Simulation summary

β-vanadium pentoxide (P2₁/m) was studied in r2SCAN+rVV10, where its hole mass (along b) equals 2.5 m_e, its hole mass (at 29° from c) equals 4.0 m_e and its hole mass (at 29° from the normal to the bc plane) equals 5.1 m_e.
Within r2SCAN meta-GGA, Al₆La₄O₁₅ (C2/c) is found to have a hole mass (at 7° from [10−1]) of 7.5 m_e and a hole mass (at 20° from [101]) of 13 m_e.
F₁₉MgO₅V₆ (P1) was studied in r2SCAN+U+rVV10, where its hole mass (along [110]) equals 42 m_e.
Within r2SCAN+rVV10, ordered ZrI₀.₅Cl₂.₅ (Amm2) is found to have a hole mass (along a) of 0.089 m_e and a hole mass (along c) of 32 m_e.
AsAuF₇ (Imma) was studied in r2SCAN meta-GGA, where its hole mass (along a) equals 2.9 m_e, its hole mass (along b) equals 20 m_e and its hole mass (along c) equals 48 m_e.
C36H30As2N2O4Pd (P-1) was studied in r2SCAN+rVV10, where its hole mass (at 19° from c) equals 17 m_e and its hole mass (at 14° from [111]) equals 32 m_e.
O₆PtRb₂Se₂ (C2/m) was studied in r2SCAN+rVV10, where its hole mass (along b) equals 2.7 m_e.
Within r2SCAN meta-GGA, RbTmP4O12 (P21/c) is found to have a hole mass (at 3° from a) of 20 m_e and a hole mass (along b) of 35 m_e.